According to r²SCAN, vanadium incorporated on the Mo sublattice in 2H-MoTe2 (P6_3/mmc, No. 194) (substituted fraction x = 1/8) has a net spin moment of the cell of 0.917 μB and a largest spin moment on one atom of 0.903 μB. At the PET-OMat-S (machine-learned potential) level, ordered Rb0.25K0.75InSbH (R3m, No. 160) shows a volume of 30.5 Å³ per atom.